First-principles data

Pd5Tl3 [Pmma, No. 51] | r2SCAN meta-GGA | energy above the convex hull of competing phases 19 meV atom⁻¹ | DOS at the Fermi level 0.33 per eV per atom